Ag3Sr2 in Cmcm by DFT (r2SCAN) -> daylight transmission at 10 nm thickness 41 %, hyperbolic bandwidth 0.00 eV, average interband dielectric loss factor ε″ over the 800–2500 nm band 24
Ge2RhSc2 in C2/m by DFT (r2SCAN) -> imaginary part of the interband dielectric function at 0.5 eV 46, imaginary part of the interband dielectric function at 0.75 eV 31, imaginary part of the interband dielectric function at 1 eV 22, imaginary part of the interband dielectric function at 1.25 eV 25, imaginary part of the interband dielectric function at 1.5 eV 22, imaginary part of the interband dielectric function at 2 eV 17
SrCrCoP2 in I-4m2 by DFT (r2SCAN) -> free-carrier plasma frequency 2.57 eV, Fermi velocity v_F (rms) 3.35 ×10⁵ m/s, ρλ 26.9 ×10⁻¹⁶ Ω m², minimum plasma frequency 2.09 eV, maximum plasma energy ħω_p 2.78 eV, ρλ product along the best axis 24.5 ×10⁻¹⁶ Ω m²
PdMo(NH3)4O4 in I41/amd by r²SCAN+rVV10 shifted to the HSE06 gap -> photon energy at which the direct absorption coefficient reaches 1 μm⁻¹ 5.59 eV, calculated offset of the absorption onset above the band gap 0.53 eV, photon energy at which the direct absorption coefficient reaches 10 μm⁻¹ 6.11 eV, absorption coefficient at 589 nm from direct transitions 0.00 per μm, limiting efficiency of a 0.5-micrometre-thick solar cell based on the direct absorption spectrum 0.0 %